{"formula": "P-3m1 Ge2As2Te5(0001)/R-3c Al2O3(0001) interface", "xc": "r²SCAN+rVV10", "work of separation [J/m²]": 0.491, "shortest distance across [Å]": 2.92, "interface dipole [eV]": -0.946}
{"formula": "Fm-3m PbS(111)/P6_3/mmc MoTe2(0001) interface, fit 2", "xc": "r²SCAN+rVV10", "work of separation [J/m²]": 0.236, "shortest distance across [Å]": 3.56, "interface dipole [eV]": -0.264}
{"formula": "Pm-3m CuAu3(111)/Fm-3m Cu(111) interface, fit 2", "xc": "r²SCAN+rVV10", "work of separation [J/m²]": 2.92, "shortest distance across [Å]": 2.41, "contact potential [eV]": 0.152}
{"formula": "Pm-3m BaMoO3(100)/Fm-3m Pd(100) interface", "xc": "r²SCAN+rVV10", "work of separation [J/m²]": 2.23, "shortest distance across [Å]": 2.23, "contact potential [eV]": -2.19}